{"compound": "baddeleyite-type HfO2", "system": "nearest-neighbor Si_Hf–Y_Hf pair", "method": "PBE0", "remark": "the host may rearrange around Si_Hf–Y_Hf(+1)", "binding energy for Si_Hf^+1 + Y_Hf^0 → (Si_Hf-Y_Hf)^+1 (isolated defects minus complex) [eV]": 0.61}